Calculated properties

At the HISS level, GaAl₄N₂P₃ (I4̄m2) shows a mean electron mass of 0.21 electron masses. At the TASK level, FeSeS (P213) (remark: doubtful) shows a hole mass (harmonic mean over directions) of 2.896 m_e. According to TM, Be substituting for Co in hcp Co (P63/mmc) (1 in 36) (remark: doubtful: it includes the strain energy of another functional's geometry) has a substitution energy of 0.0 eV. According to HISS, a slab cut parallel to the (001) plane of ordered ScTa₀.₅Nb₀.₅Ge (~15 Å thick, outermost Sc replaced by Ti) (remark: doubtful: the result may owe much to the strain of another method's geometry) has a work function of 3.9 eV. According to GAM, ordered Hf₀.₅Zr₀.₅PdGe (Pmn2₁) has a bulk modulus of 148 GPa. At the PBEsol+SOC level, a (112̄0)-oriented surface of CeAgGe (P6₃mc) (6.7 Å thick film) shows a work function of 3.7 eV. At the TASK level, substitutional Ge on the Al site in Al₂Te₅ (C2/m) (sublattice concentration 1/10) shows a net spin moment of the cell of 0.986 μB and a largest spin moment on one atom of 0.170 μB. According to SevenNet-l3i5 (machine-learned potential), neutral O at an interstitial site in CsRu₂As₂ (I4/mmm) (supercell size: 25 atoms, reference: pure elements) has a defect formation energy of -1.8 eV.